1. gas-phase reaction InMe3(PMe3) → InMe3 + PMe3: PBE0-D3(BJ) In-L bond length in the reactant (L = leaving ligand, bound through P) 2.715 Å, sum of Wiberg-Mayer bond orders to the leaving ligand 0.53, relaxed force constant of the breaking bond 52 N/m, q_Bader(leaving ligand) in the reactant 0.17 e, vertical bond dissociation energy, electronic energy only 95 kJ mol⁻¹
2. gas-phase reaction InF3(PH3) → InF3 + PH3: PBE0-D3(BJ) In-L bond length in the reactant (L = leaving ligand, bound through P) 2.682 Å, sum of Wiberg-Mayer bond orders to the leaving ligand 0.51, relaxed force constant of the breaking bond 65 N/m, q_Bader(leaving ligand) in the reactant 0.22 e, vertical bond dissociation energy, electronic energy only 114 kJ mol⁻¹